* w-AlN, complex formed by substitutional Zr on the Al site and substitutional Be on the Al site, charge +1, spin 1/2, about C1 symmetry, nucleus: Al with 4 N at 1.87 to 1.90 Å, 1.89 Å from the atom with the most spin, the lower in isotropic coupling's size of 2 such: hybrid DFT (HSE06) (remark: the isotropic part lacks core polarization) ²⁷Al principal hyperfine constant A_ii (smallest in magnitude) -25.3 MHz, intermediate-magnitude principal component of A(²⁷Al) -28.1 MHz, principal ²⁷Al hyperfine coupling of largest magnitude -28.8 MHz
* CH3CH2CH3(a) → CH3CH2CH2(a) + H(a) on the Pt(111) facet: RPBE//rev-vdW-DF2 E_a,app (from the gas-phase reactant) 1.17 eV
* bare Mo(110) surface, band of the umbrella of CH3 bonded to C (2 modes per cell) at the reacting site after the step AlMe2(OiPr) → AlMe(OiPr)* + Me*, computational cell 1.1 nm² in area: rev-vdW-DF2 (remark: such values missed their lab check in r2SCAN+rVV10; the product may have lower forms) intensity-weighted centroid of the harmonic frequencies 1357 cm⁻¹
* bare GaAs(110), etch step *AsH2 + *AsH → *As + AsH3(g) (AsH3 forming from AsH2 and a neighbouring AsH; once the site has reacted with 3 HF), 1.35 nm² cell: RPBE//r2SCAN+rVV10 (remark: not checked against measurements; the initial surface may have a lower form; the product's form varies between like surfaces; the reference surface relaxed to a lower form) reaction energy ΔE with the products at infinite separation 0.17 eV, ΔE to the adsorbed products, before desorption -0.15 eV
* amorphous SiO2 (densified), reaction Si-O + NH3 → Si-NH2 + H-O of one molecule with one Si-O bond, at one Si–O–Si linkage of 138°, 1.63 Å breaking bond selected for a low-energy final state, target Si bonded to 4 O, leaving O to 2 Si: r2SCAN+rVV10 (remark: this method missed its lab check on reaction energies; the glass is a bond-switching model; other bonds change too) reaction energy relative to the gas-phase molecule and the pristine glass (negative = exothermic) -0.32 eV
* Zr-substituted cubic SrTiO3 (Pm-3m) ([Zr] = 2.1×10²¹ cm⁻³, 12.5% of Ti sites), neutral dopants in a periodic supercell, undoped r2SCAN lattice parameters, without SOC: DFT (r2SCAN) (remark: not checked against measurements; forms that distort the whole host were lower) number of free carriers per dopant atom in the host bands 0.00
* substitutional magnesium on an titanium site in a-Ti47N33O20, average over sites: DFT (r2SCAN) (remark: a learned potential made the glass) Q_B(Mg) 1.71 e, Bader volume of Mg 4.7 Å^3, local moment on the Mg atom 0 μ_B, separation of the magnesium atom from its closest neighbor 2.04 Å
* a-In-Ga-O (cation ratio In:Ga = 2:1), O atom (bonded to 4 In; 3.54 Å from the defect) at interstitial H (charge +1; as a hydroxyl; nearest metals In at 2.4 Å, In at 2.4 Å, In at 2.7 Å, Ga at 2.7 Å and Ga at 2.9 Å): HSE06 on r2SCAN geometries (remark: such values missed their lab check; a learned potential made the glass) ¹⁷O quadrupole coupling constant (C_Q) 2.44 MHz